Relaxed structures from a DFT study of W on In's site in InP (F-43m)

They can include metastable forms and reference structures, such as a clean host or a free molecule. Learned potentials proposed many of the starting structures, and made any amorphous part.

A periodic cell (In127P128W, net moment 1 μB), relaxed in DD-r2SCAN (10.3% exact exchange):
256
Lattice="-11.784 11.784 11.784 11.784 -11.784 11.784 11.784 11.784 -11.784" pbc="T T T"
In 11.786 8.864 -8.864
In 8.864 11.786 -8.864
P 7.363 7.364 -7.364
P 13.251 7.384 -7.378
P 10.311 10.311 -7.365
P 7.384 13.252 -7.378
In 5.89 5.891 -5.891
In 11.782 5.903 -5.9
In 8.838 8.839 -5.895
In 5.902 11.783 -5.9
P 7.359 4.416 -4.416
P 13.256 4.426 -4.425
P 4.415 7.36 -4.416
P 10.308 7.365 -4.418
P 7.365 10.309 -4.418
P 4.425 13.256 -4.425
In 11.784 2.95 -2.949
In 17.677 2.946 -2.946
In 8.835 5.89 -2.946
In 14.73 5.893 -2.946
In 5.889 8.835 -2.946
In 11.783 8.838 -2.945
In 2.949 11.785 -2.949
In 8.837 11.783 -2.945
In 5.892 14.731 -2.946
In 2.945 17.677 -2.946
P 7.365 1.472 -1.474
P 13.256 1.474 -1.474
P 4.393 4.394 -1.47
P 10.31 4.419 -1.474
P 16.203 4.418 -1.472
P 7.354 7.355 -1.471
P 13.257 7.364 -1.472
P 4.418 10.311 -1.474
P 10.308 10.308 -1.47
P 1.474 13.256 -1.474
P 7.364 13.258 -1.472
P 4.417 16.204 -1.472
P 1.368 1.369 -1.365
W -0.001 0 0
In 5.892 0 0
In 11.783 0 0
In 17.675 0 0
In 2.921 2.921 0.014
In 8.837 2.945 -0.001
In 14.729 2.945 0.001
In -0.001 5.892 0
In 5.876 5.877 0
In 11.783 5.891 0
In 2.945 8.838 -0.001
In 8.831 8.832 -0.001
In -0.001 11.784 0
In 5.891 11.784 0
In 2.945 14.73 0.001
In -0.001 17.676 0
P 7.365 -1.472 1.474
P 13.256 -1.475 1.475
P 19.147 -1.47 1.474
P 4.42 1.47 1.474
P 10.311 1.475 1.475
P 16.202 1.472 1.474
P 1.47 4.42 1.474
P 7.363 4.418 1.473
P 13.256 4.419 1.474
P -1.473 7.365 1.474
P 4.417 7.364 1.473
P 10.31 7.364 1.473
P 1.474 10.312 1.475
P 7.364 10.31 1.473
P -1.475 13.256 1.475
P 4.418 13.257 1.474
P 1.471 16.203 1.474
P -1.471 19.148 1.474
In 5.884 -2.939 2.946
In 11.784 -2.95 2.95
In 17.677 -2.946 2.946
In 2.919 -0.002 2.92
In 8.838 0.001 2.947
In 14.729 -0.001 2.947
In -0.003 2.92 2.92
In 5.89 2.946 2.946
In 11.783 2.95 2.95
In 17.682 2.939 2.945
In -2.94 5.885 2.946
In 2.945 5.891 2.946
In 8.837 5.893 2.946
In 14.732 5.89 2.946
In 0 8.838 2.947
In 5.892 8.837 2.946
In 11.784 8.838 2.945
In -2.95 11.785 2.95
In 2.949 11.783 2.95
In 8.837 11.785 2.945
In -0.001 14.73 2.947
In 5.889 14.733 2.946
In -2.947 17.677 2.946
In 2.939 17.683 2.946
P 7.359 -4.416 4.416
P 13.256 -4.426 4.425
P 4.399 -1.468 4.406
P 10.311 -1.474 4.42
P 16.203 -1.474 4.42
P 1.472 1.473 4.419
P 7.364 1.474 4.42
P 13.256 1.474 4.42
P -1.468 4.4 4.406
P 4.419 4.42 4.42
P 10.311 4.426 4.425
P 16.208 4.416 4.416
P -4.416 7.36 4.416
P 1.473 7.364 4.42
P 7.366 7.367 4.421
P 13.259 7.365 4.418
P -1.474 10.311 4.42
P 4.425 10.312 4.425
P 10.312 10.312 4.417
P -4.426 13.256 4.425
P 1.473 13.257 4.42
P 7.365 13.259 4.418
P -1.475 16.204 4.42
P 4.415 16.208 4.416
In 5.89 -5.891 5.891
In 2.943 -2.943 5.892
In 8.835 -2.946 5.891
In 14.73 -2.948 5.894
In -0.001 0 5.891
In 5.88 0.001 5.884
In 11.783 0 5.892
In -2.944 2.943 5.892
In 2.945 2.945 5.889
In 8.837 2.948 5.894
In 14.732 2.946 5.891
In -5.891 5.891 5.891
In 0.001 5.881 5.884
In 5.893 5.893 5.893
In 11.785 5.903 5.9
In -2.947 8.836 5.891
In 2.948 8.838 5.894
In 8.84 8.841 5.892
In -0.001 11.784 5.892
In 5.902 11.785 5.9
In -2.949 14.73 5.894
In 2.946 14.732 5.891
P 7.363 -7.364 7.364
P 4.417 -4.417 7.363
P 10.309 -4.42 7.364
P 1.471 -1.472 7.368
P 7.358 -1.472 7.359
P 13.257 -1.473 7.365
P -1.472 1.472 7.368
P 4.418 1.475 7.366
P 10.31 1.473 7.365
P -4.418 4.417 7.364
P 1.475 4.419 7.366
P 7.368 4.425 7.368
P 13.257 4.42 7.364
P -7.365 7.364 7.364
P -1.473 7.358 7.359
P 4.424 7.368 7.368
P 10.316 7.384 7.378
P -4.42 10.31 7.364
P 1.472 10.31 7.365
P 7.384 10.316 7.379
P -1.473 13.258 7.365
P 4.419 13.258 7.364
In 8.837 -5.893 8.838
In 14.723 -5.899 8.839
In 5.891 -2.947 8.838
In 11.783 -2.946 8.837
In 2.945 0.001 8.839
In 8.834 -0.001 8.835
In 0 2.946 8.839
In 5.893 2.949 8.838
In 11.784 2.946 8.837
In -2.947 5.891 8.838
In 2.948 5.894 8.838
In 8.844 5.899 8.839
In -5.894 8.838 8.838
In -0.001 8.834 8.835
In 5.898 8.845 8.839
In -2.946 11.783 8.837
In 2.945 11.785 8.837
In -5.899 14.723 8.839
In 11.786 -8.864 8.864
In 11.781 8.864 8.864
In -8.865 11.786 8.864
In 8.864 11.782 8.864
P 10.313 -7.364 10.31
P 7.366 -4.42 10.312
P 13.255 -4.419 10.31
P 4.419 -1.474 10.312
P 10.309 -1.472 10.31
P 1.475 1.476 10.314
P 7.364 1.473 10.311
P -1.474 4.42 10.312
P 4.429 4.429 10.313
P 10.311 4.419 10.31
P -4.421 7.366 10.312
P 1.472 7.365 10.311
P 7.39 7.39 10.314
P 13.254 7.364 10.31
P -7.364 10.314 10.31
P -1.473 10.309 10.31
P 4.418 10.312 10.31
P 7.363 13.254 10.31
P 10.414 10.415 10.419
In 8.862 -8.863 11.77
In 5.907 -5.907 11.785
In 2.951 -2.952 11.785
In 8.838 -2.946 11.785
In -0.001 0 11.784
In 5.892 0 11.784
In 8.838 2.946 11.783
In -2.953 2.952 11.785
In 2.951 2.952 11.784
In -5.908 5.907 11.785
In -0.001 5.893 11.784
In 5.907 5.907 11.784
In -2.947 8.839 11.785
In 2.945 8.839 11.783
In -8.863 8.863 11.77
In 8.862 8.863 11.798
P 10.414 -10.415 13.149
P -10.416 10.415 13.149
P 7.389 -7.39 13.254
P 4.429 -4.429 13.255
P 1.475 -1.476 13.255
P 7.364 -1.473 13.258
P -1.476 1.476 13.255
P 4.419 1.474 13.257
P -4.43 4.429 13.255
P 1.473 4.42 13.257
P 7.366 4.42 13.257
P -7.391 7.39 13.254
P -1.474 7.365 13.258
P 4.419 7.366 13.257
In 5.893 -2.949 14.73
In 2.945 -0.001 14.729
In -0.001 2.946 14.729
In 5.891 2.947 14.73
In -2.949 5.894 14.73
In 2.946 5.891 14.73
P 4.418 -1.475 16.202
P 1.471 1.472 16.201
P -1.476 4.419 16.202
P 4.417 4.417 16.205
In 2.945 -2.945 17.679
In -0.001 0 17.678
In 5.88 -0.001 17.684
In -2.946 2.945 17.679
In 2.943 2.943 17.676
In -0.002 5.881 17.684
P 1.472 -1.473 19.15
P -1.473 1.473 19.15
P 4.399 1.468 19.163
P 1.467 4.4 19.162

A periodic cell (In127P128W, charge +1, net moment 2 μB), relaxed in r2SCAN:
256
Lattice="-11.8135 11.8135 11.8135 11.8135 -11.8135 11.8135 11.8135 11.8135 -11.8135" pbc="T T T"
In 11.789 8.872 -8.872
In 8.871 11.79 -8.872
P 7.381 7.382 -7.382
P 13.287 7.406 -7.406
P 10.339 10.339 -7.376
P 7.405 13.288 -7.406
In 5.903 5.903 -5.903
In 11.81 5.918 -5.918
In 8.854 8.855 -5.901
In 5.917 11.81 -5.918
P 7.378 4.427 -4.427
P 13.289 4.44 -4.44
P 4.426 7.378 -4.427
P 10.336 7.384 -4.429
P 7.383 10.337 -4.429
P 4.439 13.29 -4.44
In 11.813 2.96 -2.959
In 17.714 2.959 -2.959
In 8.857 5.904 -2.952
In 14.765 5.91 -2.956
In 5.903 8.858 -2.952
In 2.959 11.814 -2.959
In 5.909 14.766 -2.956
In 2.958 17.714 -2.959
In 5.906 2.949 -2.948
In 2.948 5.906 -2.948
In 11.812 8.859 -2.948
In 8.858 11.812 -2.948
P 7.388 1.477 -1.477
P 13.287 1.48 -1.479
P 19.189 1.474 -1.474
P 4.407 4.408 -1.474
P 10.337 4.431 -1.478
P 16.242 4.43 -1.477
P 1.476 7.389 -1.477
P 7.373 7.374 -1.476
P 13.291 7.382 -1.475
P 4.431 10.338 -1.478
P 10.333 10.334 -1.474
P 1.479 13.287 -1.48
P 7.382 13.291 -1.475
P 4.429 16.243 -1.477
P 1.474 19.19 -1.474
P 1.37 1.371 -1.371
W -0.001 0 0
In 5.921 0 0
In 11.813 0 0
In 17.705 0 0
In 2.941 2.942 0.024
In 8.865 2.955 0.001
In 14.761 2.955 -0.001
In -0.001 5.921 0
In 5.895 5.896 0.003
In 11.813 5.907 0
In 2.954 8.865 0.001
In 8.853 8.854 0
In -0.001 11.814 0
In 5.906 11.814 0
In 2.954 14.762 -0.001
In -0.001 17.706 0
P 1.37 -1.371 1.371
P -1.372 1.371 1.371
P 7.388 -1.477 1.477
P 13.287 -1.48 1.48
P 19.189 -1.474 1.474
P 4.437 1.474 1.474
P 10.339 1.48 1.48
P 16.237 1.477 1.477
P 1.474 4.438 1.474
P 7.384 4.43 1.477
P 13.288 4.431 1.478
P -1.478 7.389 1.477
P 4.429 7.384 1.477
P 10.335 7.382 1.476
P 1.479 10.34 1.48
P 7.382 10.336 1.476
P -1.48 13.287 1.48
P 4.43 13.289 1.478
P 1.476 16.238 1.477
P -1.475 19.19 1.474
In 5.906 -2.949 2.949
In 2.941 0.024 2.942
In 0.023 2.942 2.942
In 17.72 2.949 2.949
In -2.949 5.906 2.949
In 11.814 8.859 2.949
In 8.858 11.815 2.949
In 2.948 17.721 2.949
In 11.813 -2.959 2.96
In 17.714 -2.959 2.959
In 8.865 0.001 2.955
In 14.761 -0.001 2.955
In 5.912 2.959 2.959
In 11.813 2.959 2.96
In 2.958 5.913 2.959
In 8.861 5.91 2.956
In 14.769 5.904 2.952
In 0.001 8.865 2.955
In 5.909 8.861 2.956
In -2.96 11.814 2.96
In 2.959 11.813 2.96
In -0.002 14.762 2.955
In 5.903 14.769 2.952
In -2.959 17.714 2.959
P 7.378 -4.427 4.427
P 13.289 -4.44 4.44
P 4.407 -1.474 4.408
P 10.337 -1.478 4.431
P 16.242 -1.477 4.43
P 1.474 1.474 4.438
P 7.384 1.477 4.43
P 13.288 1.478 4.431
P -1.475 4.408 4.408
P 4.431 4.432 4.432
P 10.337 4.44 4.44
P 16.248 4.427 4.427
P -4.427 7.378 4.427
P 1.476 7.384 4.43
P 7.386 7.387 4.435
P 13.29 7.384 4.429
P -1.479 10.338 4.431
P 4.439 10.337 4.44
P 10.336 10.336 4.425
P -4.44 13.29 4.44
P 1.477 13.289 4.431
P 7.383 13.29 4.429
P -1.477 16.243 4.43
P 4.426 16.249 4.427
In 5.903 -5.903 5.904
In 11.81 -5.918 5.918
In 8.857 -2.952 5.904
In 14.765 -2.956 5.91
In 2.948 -2.949 5.907
In -0.001 0 5.921
In 5.895 0.003 5.896
In 11.813 0 5.907
In -2.949 2.948 5.907
In 2.958 2.959 5.913
In 8.861 2.956 5.91
In 14.769 2.952 5.904
In -5.904 5.903 5.904
In 0.003 5.895 5.896
In 5.909 5.91 5.91
In 11.816 5.918 5.918
In -2.953 8.858 5.904
In 2.955 8.861 5.91
In 8.864 8.865 5.907
In -5.919 11.81 5.918
In -0.001 11.814 5.907
In 5.917 11.817 5.918
In -2.956 14.766 5.91
In 2.952 14.769 5.904
P 7.381 -7.382 7.382
P 13.287 -7.406 7.406
P 4.426 -4.427 7.379
P 10.336 -4.429 7.384
P 1.476 -1.477 7.389
P 7.373 -1.476 7.374
P 13.291 -1.475 7.382
P -1.478 1.477 7.389
P 4.429 1.477 7.385
P 10.335 1.475 7.382
P -4.427 4.427 7.379
P 1.476 4.43 7.385
P 7.386 4.435 7.387
P 13.29 4.429 7.384
P -7.382 7.382 7.382
P -1.477 7.374 7.374
P 4.434 7.387 7.387
P 10.339 7.406 7.406
P -4.43 10.337 7.384
P 1.475 10.336 7.383
P 7.405 10.339 7.406
P -7.406 13.288 7.406
P -1.476 13.292 7.383
P 4.428 13.291 7.384
In 11.789 -8.872 8.872
In 8.854 -5.901 8.855
In 5.903 -2.952 8.858
In 11.812 -2.948 8.859
In 2.954 0.001 8.865
In 8.853 0 8.854
In 11.814 2.948 8.859
In 0.001 2.954 8.865
In 5.909 2.956 8.861
In -2.953 5.904 8.858
In 2.955 5.909 8.861
In 8.864 5.907 8.865
In -5.901 8.855 8.855
In -0.001 8.854 8.854
In 5.906 8.865 8.865
In 11.837 8.872 8.872
In -8.872 11.79 8.872
In -2.949 11.812 8.859
In 2.948 11.815 8.859
In 8.871 11.837 8.872
P 10.339 -7.376 10.339
P 7.383 -4.429 10.337
P 4.431 -1.478 10.338
P 10.333 -1.474 10.334
P 1.479 1.48 10.34
P 7.382 1.475 10.336
P -1.479 4.431 10.338
P 4.439 4.44 10.338
P 10.336 4.424 10.337
P -4.43 7.383 10.337
P 1.475 7.382 10.336
P 7.405 7.406 10.34
P -7.377 10.339 10.339
P -1.474 10.334 10.334
P 4.424 10.336 10.337
P 10.442 10.443 10.443
In 8.871 -8.872 11.79
In 5.917 -5.918 11.81
In 2.959 -2.959 11.814
In 8.858 -2.948 11.812
In -0.001 0 11.814
In 5.906 0 11.814
In 8.858 2.948 11.815
In -2.96 2.959 11.814
In 2.959 2.959 11.813
In -5.919 5.918 11.81
In -0.001 5.907 11.814
In 5.917 5.918 11.817
In -8.872 8.872 11.79
In -2.949 8.859 11.812
In 2.948 8.859 11.815
In 8.871 8.872 11.837
P 7.405 -7.406 13.288
P 4.439 -4.44 13.29
P 1.479 -1.48 13.287
P 7.382 -1.475 13.292
P -1.48 1.48 13.287
P 4.431 1.478 13.289
P -4.44 4.44 13.29
P 1.477 4.431 13.289
P 7.383 4.429 13.291
P -7.406 7.406 13.288
P -1.476 7.382 13.292
P 4.429 7.383 13.29
In 5.909 -2.956 14.766
In 2.954 -0.001 14.762
In -0.002 2.955 14.762
In 5.903 2.952 14.769
In -2.956 5.909 14.766
In 2.952 5.904 14.769
P 4.429 -1.477 16.243
P 1.476 1.477 16.238
P -1.478 4.43 16.243
P 4.426 4.427 16.249
In 2.958 -2.959 17.715
In -0.001 0 17.706
In 2.948 2.949 17.721
In -2.959 2.959 17.715
P 1.474 -1.474 19.19
P -1.475 1.474 19.19

A periodic cell (In127P128W, net moment 1 μB), relaxed in r2SCAN:
256
Lattice="-11.8135 11.8135 11.8135 11.8135 -11.8135 11.8135 11.8135 11.8135 -11.8135" pbc="T T T"
In 11.816 8.887 -8.887
In 8.887 11.815 -8.887
P 7.382 7.382 -7.383
P 13.284 7.403 -7.397
P 10.337 10.337 -7.384
P 7.403 13.285 -7.397
In 5.905 5.905 -5.906
In 11.812 5.918 -5.915
In 8.86 8.861 -5.91
In 5.918 11.812 -5.915
P 7.377 4.427 -4.427
P 13.289 4.437 -4.436
P 4.426 7.378 -4.427
P 10.334 7.384 -4.429
P 7.384 10.334 -4.429
P 4.437 13.289 -4.436
In 11.814 2.957 -2.957
In 17.721 2.954 -2.953
In 8.857 5.905 -2.953
In 14.767 5.907 -2.953
In 5.904 8.857 -2.953
In 11.812 8.86 -2.952
In 2.957 11.814 -2.957
In 8.859 11.813 -2.952
In 5.907 14.767 -2.953
In 2.953 17.721 -2.953
P 7.383 1.476 -1.477
P 13.289 1.478 -1.478
P 4.404 4.405 -1.474
P 10.336 4.43 -1.477
P 16.244 4.429 -1.476
P 7.372 7.373 -1.475
P 13.29 7.383 -1.476
P 4.429 10.337 -1.477
P 10.333 10.334 -1.474
P 1.478 13.289 -1.478
P 7.382 13.291 -1.476
P 4.428 16.244 -1.476
P 1.366 1.367 -1.361
W -0.001 0 0
In 5.907 0 0
In 11.813 0 0
In 17.719 0 0
In 2.928 2.929 0.015
In 8.859 2.953 -0.001
In 14.766 2.953 0.001
In -0.001 5.907 0
In 5.89 5.891 0
In 11.813 5.906 0
In 2.952 8.86 -0.001
In 8.853 8.854 0
In -0.001 11.814 0
In 5.905 11.814 0
In 2.952 14.767 0.001
In -0.001 17.72 0
P 7.383 -1.476 1.478
P 13.289 -1.478 1.478
P 19.195 -1.474 1.478
P 4.431 1.474 1.478
P 10.337 1.478 1.478
P 16.243 1.476 1.478
P 1.473 4.432 1.478
P 7.382 4.429 1.476
P 13.29 4.43 1.478
P -1.476 7.384 1.478
P 4.428 7.383 1.476
P 10.336 7.383 1.476
P 1.478 10.338 1.479
P 7.382 10.336 1.476
P -1.479 13.289 1.478
P 4.429 13.29 1.478
P 1.475 16.243 1.478
P -1.475 19.195 1.478
In 2.925 -0.002 2.926
In -0.004 2.926 2.927
In 11.814 -2.957 2.957
In 17.721 -2.954 2.953
In 5.899 -2.947 2.953
In 8.86 0.001 2.955
In 14.766 -0.001 2.955
In 17.727 2.946 2.953
In 5.905 2.953 2.954
In 11.812 2.957 2.957
In -2.947 5.9 2.954
In 2.953 5.906 2.954
In 8.859 5.907 2.954
In 14.769 5.905 2.954
In 0 8.861 2.955
In 5.907 8.86 2.954
In 11.814 8.86 2.952
In -2.958 11.815 2.957
In 2.957 11.813 2.957
In 8.859 11.814 2.952
In -0.001 14.766 2.955
In 5.904 14.77 2.954
In -2.954 17.721 2.954
In 2.946 17.727 2.953
P 7.377 -4.427 4.427
P 13.289 -4.437 4.436
P 4.409 -1.471 4.417
P 10.336 -1.477 4.431
P 16.244 -1.478 4.431
P 1.475 1.476 4.43
P 7.382 1.477 4.431
P 13.289 1.477 4.431
P -1.472 4.41 4.417
P 4.43 4.431 4.431
P 10.337 4.437 4.436
P 16.249 4.427 4.427
P -4.427 7.378 4.427
P 1.477 7.383 4.431
P 7.384 7.385 4.432
P 13.292 7.384 4.429
P -1.478 10.337 4.431
P 4.436 10.338 4.437
P 10.338 10.338 4.428
P -4.438 13.289 4.437
P 1.477 13.29 4.431
P 7.384 13.293 4.429
P -1.478 16.244 4.431
P 4.426 16.249 4.427
In 5.905 -5.905 5.906
In 2.95 -2.951 5.908
In 8.857 -2.954 5.905
In 14.767 -2.956 5.908
In -0.001 0 5.906
In 5.895 0.001 5.898
In 11.813 0 5.907
In -2.951 2.951 5.908
In 2.952 2.953 5.904
In 8.859 2.956 5.908
In 14.769 2.954 5.905
In -5.906 5.905 5.906
In 0.001 5.896 5.899
In 5.907 5.908 5.908
In 11.814 5.918 5.915
In -2.954 8.858 5.906
In 2.955 8.86 5.909
In 8.862 8.863 5.906
In -0.001 11.814 5.907
In 5.918 11.815 5.915
In -2.956 14.767 5.908
In 2.953 14.769 5.906
P 7.382 -7.382 7.383
P 4.428 -4.429 7.382
P 10.335 -4.431 7.383
P 1.475 -1.476 7.386
P 7.376 -1.476 7.377
P 13.29 -1.476 7.383
P -1.476 1.475 7.386
P 4.429 1.479 7.385
P 10.336 1.476 7.383
P -4.429 4.429 7.382
P 1.479 4.429 7.385
P 7.386 4.435 7.387
P 13.291 4.431 7.383
P -7.383 7.382 7.383
P -1.477 7.377 7.378
P 4.435 7.387 7.387
P 10.342 7.403 7.397
P -4.432 10.336 7.383
P 1.476 10.336 7.383
P 7.403 10.342 7.397
P -1.477 13.291 7.383
P 4.431 13.291 7.383
In 11.816 -8.888 8.888
In 8.86 -5.908 8.86
In 14.759 -5.913 8.861
In 5.906 -2.954 8.86
In 11.812 -2.953 8.859
In 2.953 0.001 8.862
In 8.856 -0.001 8.856
In 0 2.953 8.862
In 5.908 2.956 8.86
In 11.814 2.953 8.859
In -2.955 5.906 8.86
In 2.956 5.909 8.86
In 8.867 5.913 8.86
In -5.909 8.86 8.86
In -0.001 8.857 8.857
In 5.913 8.867 8.861
In 11.81 8.888 8.887
In -8.888 11.816 8.888
In -2.954 11.813 8.859
In 2.952 11.814 8.859
In 8.887 11.812 8.887
In -5.915 14.76 8.861
P 10.339 -7.382 10.336
P 7.384 -4.431 10.338
P 13.288 -4.43 10.336
P 4.43 -1.477 10.338
P 10.335 -1.476 10.335
P 1.479 1.48 10.34
P 7.383 1.477 10.336
P -1.478 4.431 10.338
P 4.44 4.44 10.339
P 10.337 4.43 10.336
P -4.432 7.385 10.338
P 1.476 7.384 10.336
P 7.408 7.409 10.339
P 13.287 7.382 10.336
P -7.382 10.34 10.336
P -1.477 10.335 10.336
P 4.429 10.338 10.336
P 7.381 13.288 10.336
P 10.446 10.447 10.453
In 8.884 -8.885 11.799
In 5.922 -5.922 11.814
In 2.959 -2.96 11.814
In 8.86 -2.953 11.815
In -0.001 0 11.814
In 5.907 0 11.814
In -2.96 2.959 11.814
In 2.959 2.959 11.813
In 8.86 2.953 11.813
In -5.923 5.922 11.814
In -0.001 5.907 11.814
In 5.922 5.922 11.813
In -8.886 8.885 11.799
In -2.954 8.861 11.815
In 2.953 8.861 11.813
In 8.884 8.885 11.828
P 10.446 -10.447 13.175
P -10.447 10.447 13.175
P 7.409 -7.409 13.288
P 4.44 -4.441 13.289
P 1.479 -1.48 13.288
P 7.383 -1.477 13.291
P -1.48 1.48 13.288
P 4.43 1.477 13.29
P -4.441 4.441 13.289
P 1.477 4.431 13.29
P 7.384 4.431 13.29
P -7.41 7.409 13.288
P -1.477 7.384 13.291
P 4.43 7.385 13.29
In 5.908 -2.956 14.767
In 2.953 -0.001 14.766
In -0.001 2.954 14.766
In 5.906 2.954 14.767
In -2.957 5.909 14.767
In 2.953 5.906 14.767
P 4.429 -1.479 16.243
P 1.475 1.476 16.241
P -1.48 4.43 16.243
P 4.428 4.429 16.245
In 2.952 -2.953 17.724
In -0.001 0 17.722
In 5.895 -0.001 17.729
In -2.953 2.953 17.724
In 2.95 2.951 17.72
In -0.002 5.896 17.728
P 1.475 -1.476 19.197
P -1.477 1.476 19.198
P 4.409 1.471 19.211
P 1.47 4.41 19.21
